Relaxed structures from a DFT study of interstitial O at the 1/2⟨110⟩ 60° dislocation in Pt (Fm-3m)

They can include metastable forms and reference structures, such as a clean host or a free molecule. Learned potentials proposed many of the starting structures, and made any amorphous part.

The defect in the dipole's cell (OPt630), relaxed in PBEsol with the first 426 atoms held:
631
Lattice="42.2779 0 -0.6929 1.1936 27.1104 0.6847 0 0 8.3149" pbc="T T T"
Pt 24.826 0.915 -0.37
Pt 19.886 1.14 -0.294
Pt 26.504 3.087 -0.287
Pt 40.86 10.074 -0.264
Pt 42.398 12.442 -0.335
Pt 14.929 1.365 -0.198
Pt 28.166 5.28 -0.194
Pt 23.306 5.441 -0.23
Pt 25.012 7.633 -0.173
Pt 39.349 7.726 -0.17
Pt 36.134 9.88 -0.16
Pt 41.211 3.319 -0.053
Pt 37.839 5.403 -0.083
Pt 29.799 7.508 -0.136
Pt 34.577 7.553 -0.115
Pt 31.403 9.778 -0.118
Pt 26.667 9.852 -0.117
Pt 28.278 12.093 -0.078
Pt 23.578 12.271 -0.046
Pt 25.168 14.496 0.01
Pt 20.491 14.74 0.061
Pt 22.11 16.962 0.119
Pt 6.497 8.136 0.16
Pt 23.827 19.183 0.162
Pt 19.104 19.406 0.208
Pt 20.867 21.591 0.25
Pt 3.283 10.302 0.276
Pt 22.611 23.738 0.27
Pt 24.325 25.874 0.278
Pt 1.832 7.935 0.397
Pt 19.376 26.111 0.375
Pt 3.902 3.552 0.641
Pt 0.425 5.613 0.55
Pt 2.385 1.282 0.67
Pt 5.384 5.79 0.67
Pt 7.409 1.505 0.841
Pt 22.359 1.022 1.047
Pt 17.409 1.259 1.143
Pt 24.053 3.176 1.091
Pt 12.444 1.446 1.191
Pt 19.124 3.394 1.151
Pt 9.064 3.68 1.159
Pt 30.59 5.237 1.244
Pt 25.738 5.352 1.16
Pt 20.866 5.542 1.173
Pt 15.929 5.752 1.247
Pt 27.405 7.556 1.227
Pt 22.625 7.728 1.214
Pt 41.734 7.829 1.162
Pt 38.498 9.97 1.181
Pt 14.135 3.605 1.255
Pt 40.266 5.507 1.277
Pt 10.762 5.854 1.346
Pt 32.19 7.507 1.269
Pt 36.963 7.631 1.253
Pt 17.899 7.949 1.26
Pt 13.284 8.148 1.343
Pt 29.034 9.793 1.27
Pt 33.769 9.811 1.255
Pt 24.306 9.941 1.27
Pt 19.616 10.17 1.302
Pt 25.925 12.167 1.324
Pt 8.763 8.133 1.436
Pt 14.958 10.408 1.369
Pt 21.236 12.392 1.36
Pt 16.558 12.638 1.411
Pt 22.828 14.614 1.423
Pt 7.009 26.345 1.436
Pt 10.299 10.499 1.458
Pt 11.866 12.784 1.473
Pt 18.149 14.861 1.467
Pt 13.451 15.044 1.499
Pt 8.742 15.061 1.545
Pt 24.44 16.837 1.476
Pt 19.773 17.083 1.526
Pt 15.062 17.283 1.539
Pt 10.327 17.362 1.539
Pt 7.154 19.589 1.536
Pt 3.893 21.74 1.505
Pt 8.726 21.892 1.52
Pt 5.439 24.047 1.453
Pt 5.625 10.413 1.583
Pt 7.17 12.741 1.56
Pt 4.032 14.919 1.631
Pt 5.595 17.263 1.58
Pt 21.477 19.298 1.577
Pt 16.719 19.502 1.596
Pt 11.931 19.631 1.558
Pt 23.322 21.483 1.603
Pt 13.566 21.857 1.617
Pt 10.327 24.161 1.561
Pt 4.186 8.041 1.68
Pt 0.937 10.184 1.742
Pt 2.468 12.557 1.679
Pt 18.426 21.693 1.653
Pt 20.14 23.853 1.695
Pt 15.229 24.049 1.711
Pt 21.849 25.993 1.715
Pt 11.971 26.372 1.709
Pt 16.908 26.219 1.792
Pt 2.878 5.714 1.933
Pt 1.406 3.435 2.005
Pt 4.893 1.414 2.082
Pt 6.46 3.672 2.175
Pt 24.826 0.915 2.402
Pt 42.398 12.442 2.437
Pt 19.886 1.14 2.478
Pt 9.943 1.492 2.474
Pt 26.504 3.087 2.484
Pt 21.594 3.28 2.498
Pt 23.306 5.441 2.541
Pt 40.859 10.074 2.507
Pt 14.929 1.365 2.573
Pt 16.637 3.508 2.587
Pt 28.166 5.28 2.577
Pt 18.411 5.65 2.59
Pt 8.079 5.824 2.644
Pt 29.799 7.508 2.636
Pt 25.012 7.633 2.599
Pt 39.349 7.726 2.602
Pt 20.252 7.835 2.617
Pt 36.134 9.88 2.612
Pt 41.211 3.319 2.719
Pt 11.615 3.668 2.662
Pt 37.839 5.403 2.688
Pt 13.394 5.828 2.683
Pt 34.577 7.553 2.657
Pt 15.576 8.061 2.684
Pt 31.403 9.778 2.654
Pt 26.667 9.852 2.654
Pt 21.955 10.049 2.667
Pt 17.285 10.295 2.717
Pt 28.278 12.093 2.694
Pt 23.578 12.271 2.726
Pt 11.017 8.177 2.773
Pt 12.629 10.482 2.798
Pt 18.898 12.518 2.77
Pt 14.214 12.732 2.826
Pt 25.168 14.496 2.782
Pt 20.491 14.74 2.833
Pt 4.534 26.236 2.789
Pt 6.497 8.136 2.932
Pt 7.97 10.47 2.898
Pt 9.519 12.784 2.899
Pt 15.803 14.967 2.87
Pt 11.096 15.078 2.904
Pt 22.11 16.962 2.891
Pt 17.423 17.193 2.923
Pt 7.96 17.331 2.938
Pt 12.695 17.344 2.923
Pt 23.827 19.183 2.934
Pt 4.767 19.512 2.939
Pt 9.541 19.634 2.925
Pt 6.312 21.83 2.886
Pt 11.142 21.902 2.95
Pt 7.883 24.131 2.87
Pt 9.486 26.403 2.935
Pt 3.283 10.302 3.048
Pt 4.817 12.664 3.001
Pt 6.387 15.004 2.968
Pt 3.231 17.173 3.01
Pt 19.104 19.406 2.98
Pt 14.325 19.58 2.967
Pt 20.867 21.591 3.021
Pt 15.994 21.783 3.035
Pt 22.611 23.738 3.042
Pt 12.779 24.121 3.044
Pt 24.325 25.874 3.05
Pt 1.679 14.814 3.077
Pt 17.681 23.958 3.103
Pt 19.376 26.111 3.147
Pt 1.832 7.935 3.169
Pt 14.443 26.308 3.173
Pt 0.425 5.613 3.322
Pt 2.385 1.282 3.441
Pt 3.902 3.552 3.412
Pt 5.385 5.79 3.442
Pt 7.409 1.505 3.613
Pt 22.359 1.022 3.818
Pt 17.409 1.259 3.915
Pt 24.053 3.176 3.863
Pt 19.124 3.394 3.923
Pt 9.064 3.68 3.931
Pt 25.738 5.352 3.931
Pt 20.866 5.543 3.944
Pt 41.734 7.829 3.933
Pt 12.444 1.446 3.963
Pt 14.135 3.605 4.027
Pt 30.59 5.237 4.016
Pt 40.266 5.507 4.048
Pt 15.929 5.752 4.018
Pt 32.19 7.507 4.04
Pt 27.405 7.556 3.998
Pt 36.963 7.631 4.025
Pt 22.625 7.728 3.986
Pt 17.9 7.949 4.032
Pt 29.034 9.793 4.042
Pt 33.769 9.811 4.026
Pt 24.306 9.941 4.042
Pt 38.498 9.97 3.953
Pt 10.763 5.854 4.118
Pt 13.284 8.148 4.114
Pt 19.616 10.17 4.074
Pt 14.958 10.408 4.14
Pt 25.925 12.167 4.095
Pt 21.236 12.392 4.132
Pt 8.763 8.133 4.208
Pt 10.299 10.499 4.23
Pt 16.558 12.638 4.183
Pt 11.866 12.784 4.245
Pt 22.828 14.614 4.195
Pt 18.149 14.861 4.239
Pt 24.44 16.837 4.247
Pt 5.439 24.047 4.225
Pt 7.009 26.345 4.208
Pt 7.17 12.741 4.331
Pt 13.451 15.044 4.271
Pt 8.742 15.061 4.316
Pt 19.773 17.083 4.298
Pt 15.062 17.283 4.311
Pt 10.327 17.362 4.311
Pt 21.477 19.298 4.349
Pt 7.153 19.589 4.308
Pt 11.931 19.631 4.33
Pt 3.893 21.74 4.277
Pt 8.726 21.892 4.292
Pt 10.327 24.161 4.332
Pt 5.625 10.413 4.355
Pt 2.468 12.557 4.45
Pt 4.032 14.919 4.403
Pt 5.595 17.263 4.352
Pt 16.719 19.502 4.367
Pt 23.322 21.483 4.375
Pt 18.426 21.693 4.425
Pt 13.566 21.857 4.389
Pt 4.186 8.041 4.452
Pt 0.937 10.184 4.514
Pt 20.14 23.853 4.467
Pt 15.229 24.049 4.482
Pt 21.849 25.992 4.487
Pt 11.971 26.372 4.48
Pt 16.908 26.219 4.564
Pt 2.878 5.714 4.705
Pt 1.406 3.435 4.777
Pt 4.894 1.414 4.854
Pt 6.46 3.672 4.947
Pt 24.826 0.915 5.174
Pt 19.886 1.14 5.25
Pt 9.943 1.492 5.246
Pt 42.398 12.442 5.208
Pt 14.929 1.365 5.345
Pt 26.504 3.087 5.256
Pt 21.594 3.28 5.27
Pt 28.166 5.28 5.349
Pt 23.306 5.441 5.313
Pt 40.859 10.074 5.279
Pt 16.638 3.508 5.359
Pt 11.615 3.668 5.433
Pt 18.412 5.65 5.362
Pt 8.079 5.824 5.416
Pt 29.799 7.508 5.408
Pt 25.012 7.633 5.37
Pt 34.577 7.553 5.428
Pt 39.349 7.726 5.373
Pt 20.252 7.835 5.389
Pt 31.403 9.778 5.425
Pt 26.667 9.852 5.426
Pt 36.134 9.88 5.384
Pt 21.955 10.049 5.439
Pt 41.211 3.319 5.491
Pt 37.839 5.403 5.46
Pt 13.394 5.828 5.455
Pt 15.576 8.061 5.456
Pt 11.017 8.177 5.545
Pt 17.285 10.295 5.489
Pt 28.278 12.093 5.466
Pt 23.578 12.271 5.498
Pt 18.898 12.518 5.542
Pt 12.629 10.482 5.569
Pt 14.214 12.732 5.597
Pt 25.168 14.495 5.554
Pt 20.491 14.74 5.604
Pt 15.803 14.967 5.641
Pt 7.883 24.131 5.642
Pt 4.534 26.236 5.56
Pt 6.497 8.136 5.703
Pt 7.97 10.47 5.67
Pt 9.519 12.784 5.67
Pt 6.387 15.004 5.739
Pt 11.096 15.078 5.675
Pt 22.11 16.962 5.663
Pt 17.423 17.193 5.695
Pt 7.96 17.331 5.71
Pt 12.695 17.344 5.695
Pt 23.827 19.183 5.705
Pt 4.767 19.512 5.711
Pt 9.541 19.634 5.697
Pt 14.325 19.58 5.739
Pt 6.312 21.83 5.658
Pt 11.142 21.902 5.722
Pt 9.486 26.403 5.706
Pt 3.283 10.302 5.819
Pt 4.817 12.664 5.772
Pt 1.679 14.814 5.848
Pt 3.231 17.173 5.782
Pt 19.104 19.406 5.751
Pt 20.867 21.591 5.793
Pt 15.994 21.783 5.807
Pt 22.61 23.738 5.813
Pt 12.779 24.121 5.815
Pt 24.325 25.874 5.822
Pt 1.832 7.935 5.94
Pt 17.68 23.958 5.875
Pt 19.376 26.111 5.919
Pt 14.443 26.308 5.944
Pt 0.425 5.613 6.093
Pt 2.385 1.282 6.213
Pt 3.902 3.552 6.184
Pt 5.385 5.79 6.213
Pt 7.409 1.505 6.384
Pt 22.359 1.022 6.59
Pt 24.053 3.176 6.634
Pt 17.409 1.259 6.687
Pt 12.444 1.446 6.735
Pt 19.124 3.394 6.695
Pt 9.064 3.68 6.702
Pt 25.738 5.352 6.703
Pt 20.866 5.543 6.716
Pt 41.734 7.829 6.705
Pt 38.498 9.97 6.725
Pt 14.135 3.605 6.798
Pt 30.59 5.237 6.788
Pt 40.266 5.507 6.82
Pt 15.929 5.752 6.79
Pt 32.19 7.507 6.812
Pt 27.405 7.556 6.77
Pt 36.963 7.631 6.797
Pt 22.625 7.728 6.758
Pt 17.9 7.949 6.803
Pt 29.034 9.793 6.814
Pt 33.769 9.811 6.798
Pt 24.306 9.941 6.814
Pt 19.616 10.17 6.846
Pt 10.762 5.854 6.889
Pt 13.284 8.148 6.886
Pt 14.958 10.408 6.912
Pt 25.925 12.167 6.867
Pt 21.236 12.392 6.904
Pt 8.763 8.133 6.98
Pt 10.299 10.499 7.002
Pt 16.558 12.638 6.954
Pt 11.866 12.784 7.017
Pt 22.828 14.614 6.966
Pt 18.149 14.861 7.011
Pt 13.451 15.044 7.042
Pt 24.44 16.837 7.019
Pt 3.893 21.74 7.048
Pt 5.439 24.047 6.996
Pt 7.009 26.345 6.979
Pt 5.625 10.413 7.126
Pt 7.17 12.741 7.103
Pt 8.742 15.061 7.088
Pt 19.773 17.083 7.07
Pt 5.595 17.263 7.123
Pt 15.062 17.283 7.083
Pt 10.327 17.362 7.083
Pt 21.477 19.298 7.12
Pt 16.719 19.502 7.139
Pt 7.153 19.589 7.08
Pt 11.931 19.631 7.101
Pt 23.322 21.483 7.147
Pt 8.726 21.892 7.063
Pt 10.327 24.161 7.104
Pt 4.186 8.041 7.224
Pt 2.468 12.557 7.222
Pt 4.032 14.919 7.174
Pt 18.426 21.693 7.196
Pt 13.566 21.857 7.16
Pt 20.14 23.853 7.239
Pt 0.937 10.184 7.286
Pt 15.229 24.049 7.254
Pt 21.849 25.992 7.259
Pt 16.908 26.219 7.336
Pt 11.971 26.372 7.252
Pt 1.406 3.435 7.549
Pt 2.878 5.714 7.477
Pt 4.893 1.414 7.625
Pt 6.46 3.672 7.718
Pt 9.943 1.492 8.018
Pt 21.594 3.28 8.042
Pt 16.637 3.508 8.131
Pt 18.411 5.65 8.134
Pt 11.615 3.668 8.205
Pt 8.079 5.824 8.187
Pt 13.393 5.828 8.227
Pt 20.252 7.835 8.16
Pt 15.576 8.061 8.227
Pt 21.955 10.049 8.211
Pt 11.017 8.177 8.317
Pt 17.285 10.295 8.261
Pt 12.629 10.482 8.341
Pt 18.898 12.518 8.314
Pt 4.533 26.236 8.332
Pt 7.97 10.47 8.442
Pt 14.214 12.732 8.369
Pt 9.519 12.784 8.442
Pt 15.803 14.967 8.413
Pt 11.096 15.078 8.447
Pt 6.312 21.83 8.429
Pt 7.883 24.131 8.414
Pt 4.817 12.664 8.544
Pt 6.387 15.004 8.511
Pt 17.423 17.193 8.467
Pt 7.96 17.331 8.482
Pt 12.695 17.344 8.467
Pt 4.767 19.512 8.483
Pt 9.541 19.634 8.468
Pt 14.325 19.58 8.511
Pt 11.142 21.902 8.493
Pt 9.485 26.403 8.478
Pt 1.679 14.814 8.62
Pt 3.231 17.173 8.554
Pt 15.994 21.783 8.578
Pt 17.68 23.958 8.647
Pt 12.779 24.121 8.587
Pt 14.443 26.308 8.716
Pt 29.758 0.79 -0.306
Pt 39.271 14.571 -0.258
Pt 37.7 12.21 -0.206
Pt 36.129 16.672 -0.156
Pt 31.407 2.993 -0.149
Pt 33.008 5.255 -0.1
Pt 32.983 12.07 -0.117
Pt 34.561 14.37 -0.127
Pt 34.731 0.811 -0.034
Pt 39.683 1.03 0.009
Pt 36.299 3.096 -0.036
Pt 29.859 14.347 -0.043
Pt 31.434 16.618 -0.021
Pt 33.045 18.934 -0.002
Pt 26.774 16.727 0.059
Pt 28.477 18.979 0.092
Pt 30.623 21.261 0.147
Pt 25.76 21.376 0.179
Pt 27.581 23.549 0.187
Pt 32.616 23.484 0.231
Pt 29.285 25.72 0.236
Pt 34.306 25.692 0.561
Pt 37.784 23.581 0.741
Pt 39.329 25.856 0.737
Pt 42.795 23.829 0.773
Pt 36.401 21.269 0.902
Pt 41.313 21.54 0.856
Pt 27.285 0.843 1.018
Pt 39.921 19.214 1.024
Pt 28.95 3.03 1.14
Pt 40.053 12.323 1.115
Pt 41.614 14.7 1.06
Pt 38.471 16.824 1.142
Pt 32.241 0.762 1.235
Pt 35.341 12.123 1.232
Pt 36.922 14.451 1.195
Pt 33.853 3.017 1.315
Pt 35.422 5.312 1.306
Pt 30.629 12.056 1.293
Pt 32.208 14.341 1.306
Pt 33.776 16.635 1.305
Pt 35.276 18.947 1.269
Pt 37.192 0.898 1.396
Pt 42.166 1.153 1.378
Pt 38.746 3.2 1.352
Pt 27.512 14.403 1.371
Pt 29.105 16.649 1.409
Pt 30.769 18.94 1.443
Pt 2.046 26.111 1.41
Pt 26.164 19.063 1.515
Pt 28.213 21.301 1.536
Pt 2.387 19.422 1.588
Pt 33.288 21.289 1.586
Pt 30.076 23.507 1.561
Pt 25.09 23.631 1.611
Pt 26.799 25.782 1.63
Pt 0.879 17.073 1.684
Pt 31.775 25.682 1.698
Pt 35.178 23.418 1.964
Pt 36.802 25.709 2.078
Pt 41.824 25.982 2.118
Pt 38.823 21.431 2.243
Pt 40.294 23.706 2.164
Pt 42.289 19.323 2.334
Pt 40.813 16.956 2.444
Pt 29.75 0.797 2.465
Pt 39.272 14.575 2.511
Pt 37.572 19.079 2.522
Pt 31.405 2.992 2.621
Pt 37.701 12.213 2.564
Pt 34.562 14.376 2.645
Pt 36.128 16.687 2.612
Pt 34.719 0.796 2.736
Pt 36.295 3.092 2.735
Pt 33.008 5.253 2.672
Pt 32.984 12.073 2.655
Pt 29.86 14.349 2.729
Pt 39.678 1.027 2.779
Pt 31.438 16.624 2.75
Pt 26.774 16.726 2.831
Pt 33.028 18.955 2.776
Pt 2.983 23.941 2.839
Pt 28.478 18.98 2.864
Pt 30.757 21.28 2.901
Pt 1.468 21.644 2.907
Pt 25.771 21.377 2.952
Pt 27.576 23.55 2.96
Pt 32.599 23.484 3.018
Pt 29.277 25.723 3.008
Pt 34.299 25.646 3.309
Pt 37.771 23.578 3.518
Pt 42.786 23.823 3.542
Pt 39.322 25.849 3.506
Pt 36.251 21.35 3.559
Pt 41.288 21.538 3.617
Pt 27.285 0.845 3.791
Pt 41.614 14.7 3.833
Pt 39.93 19.202 3.785
Pt 28.95 3.031 3.913
Pt 40.053 12.323 3.886
Pt 38.477 16.813 3.905
Pt 32.241 0.765 4
Pt 35.341 12.122 4.003
Pt 36.923 14.446 3.964
Pt 35.283 18.97 4.038
Pt 42.169 1.155 4.148
Pt 33.854 3.018 4.085
Pt 38.749 3.203 4.122
Pt 35.422 5.313 4.077
Pt 30.629 12.057 4.064
Pt 32.209 14.343 4.078
Pt 27.512 14.403 4.143
Pt 33.774 16.644 4.079
Pt 37.2 0.905 4.164
Pt 29.105 16.651 4.18
Pt 30.767 18.946 4.211
Pt 2.042 26.109 4.18
Pt 26.166 19.064 4.285
Pt 28.26 21.308 4.298
Pt 33.483 21.314 4.306
Pt 30.081 23.515 4.328
Pt 2.387 19.422 4.359
Pt 25.092 23.632 4.383
Pt 26.8 25.783 4.402
Pt 0.878 17.072 4.456
Pt 31.777 25.69 4.464
Pt 35.217 23.478 4.761
Pt 40.312 23.71 4.934
Pt 36.826 25.727 4.85
Pt 41.833 25.986 4.887
Pt 38.856 21.418 4.998
Pt 42.29 19.32 5.105
Pt 29.757 0.794 5.238
Pt 40.81 16.954 5.221
Pt 37.701 12.21 5.336
Pt 39.271 14.569 5.283
Pt 37.616 19.021 5.26
Pt 31.407 2.994 5.393
Pt 33.008 5.255 5.443
Pt 32.983 12.072 5.426
Pt 34.562 14.373 5.413
Pt 36.134 16.663 5.369
Pt 34.733 0.813 5.506
Pt 36.3 3.097 5.507
Pt 29.86 14.349 5.5
Pt 31.437 16.626 5.52
Pt 33.047 18.966 5.538
Pt 39.688 1.033 5.551
Pt 26.773 16.727 5.603
Pt 28.477 18.981 5.632
Pt 30.714 21.278 5.65
Pt 2.984 23.941 5.609
Pt 25.776 21.378 5.716
Pt 1.463 21.644 5.676
Pt 27.585 23.553 5.73
Pt 32.63 23.503 5.772
Pt 29.284 25.724 5.782
Pt 34.314 25.69 6.068
Pt 36.514 21.258 6.219
Pt 37.83 23.6 6.293
Pt 42.8 23.831 6.315
Pt 39.347 25.865 6.278
Pt 41.318 21.539 6.391
Pt 27.288 0.843 6.563
Pt 41.613 14.699 6.604
Pt 39.93 19.202 6.57
Pt 28.952 3.029 6.685
Pt 40.053 12.322 6.66
Pt 36.921 14.442 6.739
Pt 38.471 16.808 6.691
Pt 32.248 0.769 6.773
Pt 35.423 5.314 6.849
Pt 30.629 12.057 6.836
Pt 35.341 12.122 6.775
Pt 32.209 14.343 6.849
Pt 33.774 16.629 6.847
Pt 35.321 18.894 6.779
Pt 37.211 0.913 6.938
Pt 42.172 1.155 6.921
Pt 33.854 3.023 6.857
Pt 38.753 3.207 6.895
Pt 27.512 14.404 6.914
Pt 29.105 16.652 6.951
Pt 30.771 18.94 6.979
Pt 2.049 26.112 6.951
Pt 26.164 19.062 7.056
Pt 2.387 19.422 7.131
Pt 32.983 21.241 7.061
Pt 28.207 21.3 7.067
Pt 30.091 23.509 7.1
Pt 0.878 17.072 7.228
Pt 25.093 23.632 7.153
Pt 31.792 25.686 7.238
Pt 26.801 25.783 7.174
O 35.019 21.578 7.53
Pt 35.239 23.587 7.528
Pt 36.835 25.751 7.618
Pt 40.322 23.715 7.712
Pt 41.837 25.988 7.661
Pt 38.882 21.433 7.788
Pt 42.291 19.322 7.878
Pt 40.81 16.957 7.993
Pt 37.585 19.072 8.064
Pt 2.988 23.943 8.381
Pt 1.472 21.646 8.45
